Computed values

BaPdAl2 in Cmcm; r²SCAN; calculated VBM–CBM gap: 0.00 eV
Sr2FeUO6 in P2_1/c; r²SCAN+U; bulk modulus B0: 119 GPa
TaNb3Se2 in C2/m; r²SCAN; bare intraband plasma frequency ħω_p: 2.48 eV; minimum principal-axis bare plasma energy ħω_p,min: 2.14 eV; lowest plasmon frequency: 21.49 eV; solar absorptance at zero transmittance: 43 %; luminous transmittance T_lum for a 10 nm thin film: 23 %; bandwidth of hyperbolic dispersion: 0.00 eV
Ti4AlC2 in Cmcm; r²SCAN; main component Vzz of the EFG tensor at Al: 1.30 ×10²¹ V/m²; Al quadrupolar asymmetry parameter ηQ: 0.28; Al NQCC (absolute value): 4.61 MHz; highest zero-field quadrupole resonance frequency of the Al nuclei: 1.36 MHz; main component Vzz of the EFG tensor at C: 0.40 ×10²¹ V/m²; C quadrupolar asymmetry parameter ηQ: 0.34
nantokite (CuCl); r²SCAN; pressure derivative of the band gap: 37.6 meV/GPa; calculated V(dE_g/dV): -2.14 eV; calculated dE_g^dir/d ln V: -2.14 eV; bulk modulus of elasticity: 57.0 GPa; vs measured: pressure slope of the gap 18 meV/GPa, bulk modulus 40 GPa (cubic ZnS type, mean cation polyhedral modulus, equals crystal's by symmetry)
K3Au5Pb in Imma; r²SCAN; mean atomic volume: 26.5 Å^3/atom
Rb5AuSb2 in R-3m; r²SCAN+rVV10; mean atomic volume: 39.8 Å^3/atom
AuBiAs2 in C2/m; r²SCAN; imaginary part of the interband dielectric function at 0.5 eV: 36; imaginary part of the interband dielectric function at 0.75 eV: 31; imaginary part of the interband dielectric function at 1 eV: 33; imaginary part of the interband dielectric function at 1.25 eV: 30; imaginary part of the interband dielectric function at 1.5 eV: 24; imaginary part of the interband dielectric function at 2 eV: 18
Pt5AlSb in P4/mmm; r²SCAN; Fermi-level density of states g(EF) in the presence of SOC: 0.18 per eV per atom
KMnScF6 in P-31c; r²SCAN+U; F 2p orbital occupancy per atom: 5.7; mean energy of the filled fluorine 2p states measured from the valence band edge: -3.96 eV
Li2MgRh2O6 in C2/m; HSE06; calculated VBM–CBM gap: 0.85 eV
cubic perovskite BaRuO3 in Pm-3m; r²SCAN; imaginary part of the interband dielectric function at 3 eV: 6.8; imaginary part of the interband dielectric function at 5 eV: 4.3
BaZnAlF7 in P21/c; r²SCAN; Pugh's ratio B/G: 2.39; speed of longitudinal sound waves: 4.82 km/s; shear sound velocity: 2.50 km/s; Debye velocity: 2.79 km/s; Debye temperature: 357 K; κL,min: 1.0 W m⁻¹ K⁻¹
SnGeSe4 in P-42c; r²SCAN+SOC; r²SCAN bandgap including SOC: 0.79 eV
TlAgBaCl6 in P312; r²SCAN; band gap Eg neglecting spin-orbit coupling (r2SCAN): 1.39 eV
C9H12BIO5 in P-1; r²SCAN+rVV10 shifted to the HSE06 gap; refractive index for 589 nm light polarised at an angle of 38° to the b-axis: 1.59; refractive index n at 29° from [100] (λ = 589 nm): 1.82; principal refractive index at 589 nm (axis inclined 9° to c): 1.95